{"formula": "Ta2TiMo3", "sg": "P4/mmm, no. 123", "xc": "LAK", "volume per atom [Å^3/atom]": 17.1}
{"formula": "ScRhPd2", "sg": "P4/mmm, no. 123", "xc": "DFT (PBEsol)", "volume per atom [Å^3/atom]": 15.0}
{"formula": "Pd2HfGe2", "sg": "I4/mmm, no. 139", "xc": "hybrid DFT (HSE06)", "volume per atom [Å^3/atom]": 16.8}
{"formula": "BiGaSO6", "sg": "P312, no. 149", "xc": "PET-OMat-S (machine-learned potential)", "volume per atom [Å^3/atom]": 11.6}